Calculated properties

VASP (LAK) gives the cation-first AlSb/GaInPAs interface with GaInPAs under +0.9% strain (remark: positive if it keeps its carrier in the second material) a valence band discontinuity of -0.766 eV and an offset between the conduction band minima of 0.433 eV.